First-principles data

At the LDA level, Fe<sub>6</sub>GeSi<sub>3</sub>Sn<sub>2</sub> (P-6m2, no. 187) (remark: doubtful: it includes the strain energy of another functional's geometry) shows a ΔH<sub>mix</sub> relative to Fe<sub>2</sub>GeSi (P-6m2) and Fe<sub>2</sub>SnSi (P-6m2) of -20.27 meV atom⁻¹.